First-principles data

crystal & space group & system & functional & remark & E_surf [J m-2] \\
\hline
Ga2MoTa8Hf (100) surface & Cccm & - & r²SCAN & - & 2.51 \\
GaSiPN4 (110) surface & Cc & - & r²SCAN & may be polar & 2.42 \\
CdGeS2 (10-17) surface & R-3m & - & r2SCAN+rVV10 & - & 0.46 \\
BiNaSe2 (110) surface & C2/c & - & r2SCAN+rVV10 & - & 0.36 \\
MoSi2 (101) surface & Pnma & - & r²SCAN & - & 2.37 \\
WTiB2 (001) surface & Amm2 & - & r²SCAN & - & 3.79 \\
TaLiCs2O4 (012) surface & Pca2_1 & - & r²SCAN & may be polar & 0.32 \\
Rb3AsTe3 (11-1) surface & C2/c & - & r2SCAN+rVV10 & perhaps lowered by a distortion & 0.28 \\
MoV2Si (112) surface & P4_2/mmc & - & r²SCAN & - & 2.76 \\
CuTh2LaAs4 (100) surface & I-42d & - & r²SCAN & may be polar & 1.09 \\
In3Sc3Te4I4 (02-21) surface & R3m & - & r2SCAN+rVV10 & - & 0.32 \\
CuPt4La (20-21) surface & P-6m2 & - & r²SCAN & - & 1.62 \\
Al3Mg2Si5 (102) surface & P4/mmm & - & r²SCAN & perhaps lowered by a distortion & 0.54 \\
MnSe (10-13) surface & P6_3/mmc & - & r²SCAN & perhaps lowered by a distortion & 0.57 \\
Bi3Po2Te2 (0001) surface & R-3m & - & r2SCAN+rVV10 & - & 0.17 \\
Re5WTi2 (11-20) surface & R-3m & - & r²SCAN & - & 3.23 \\
CaGe3Te4 & R3m & (11-20) surface & r2SCAN+rVV10 & - & 0.42 \\
Sc3Cu2AgSe6 (001) surface & C2/m & - & r²SCAN & - & 0.37 \\
AlLuO3 perovskite (120) surface & - & - & r²SCAN & - & 1.91 \\
Cs2RbGaOS2 & P21/c & (010) surface & r²SCAN & - & 0.28 \\
IrNiSi (210) surface & Pnma & spin-paired calculation & r²SCAN & - & 1.87 \\
NaCl-type LuTe (100) surface & - & - & r²SCAN & - & 0.21 \\
WAg4O5 (101) surface & I-4 & - & r2SCAN+U & - & 0.49 \\
SnPd3Mg6 (010) surface & Cmmm & - & r²SCAN & - & 0.65 \\